We ran r²SCAN+U on Cr2O8OsTl (Cmmm) and found that its absolute local spin moment on Cr including SOC is 2.26 μ_B and its absolute local spin moment on Os including SOC is 0.22 μ_B.
When TaFePt6 (P4/mmm) is calculated with r2SCAN meta-GGA, the absolute local spin moment on Fe including SOC is 3.57 μ_B.
When RbCmS4 (P4/nbm) is calculated with r²SCAN+rVV10, the size of the spin moment μ_S per curium atom with spin-orbit interaction included is 6.56 μ_B.
When CrIn2NpO8 (Cmmm) is calculated with r2SCAN meta-GGA, the absolute local spin moment on Cr including SOC is 1.68 μ_B and the absolute local spin moment on Np including SOC is 0.99 μ_B.
When AuAmBr6 (C2/m) is calculated with r²SCAN+rVV10, the absolute local spin moment on Am including SOC is 5.57 μ_B.
We ran r²SCAN+rVV10 on CoSb2Se4 (C2/m) and found that its absolute local spin moment on Co including SOC is 2.38 μ_B.
When AgPtO3 (Fd-3m) is calculated with r2SCAN meta-GGA, the absolute local spin moment on Ag including SOC is 0.16 μ_B, the absolute local spin moment on Pt including SOC is 0.19 μ_B, the absolute local spin moment on O including SOC is 0.17 μ_B and the net spin moment with SOC is 0.93 μB per formula unit.
We ran r²SCAN+rVV10 on Bi2CuS6U (R3) and found that its absolute local spin moment on U including SOC is 1.09 μ_B and its net spin moment with SOC is 0.93 μB per formula unit.
When NiIrZnIn (F-43m) is calculated with r2SCAN meta-GGA, the absolute local spin moment on Ni including SOC is 0.19 μ_B and the net spin moment with SOC is 0.21 μB per formula unit.
When Cl6RbU (R-3m) is calculated with r²SCAN+U, the absolute local spin moment on U including SOC is 1.02 μ_B.
We ran r2SCAN meta-GGA on HNPa2Se2 (Ibam) and found that its absolute local spin moment on Pa including SOC is 0.59 μ_B and its net spin moment with SOC is 1.75 μB per formula unit.
When FeTa2V3 (R-3m) is calculated with r2SCAN meta-GGA, the absolute local spin moment on Fe including SOC is 1.51 μ_B.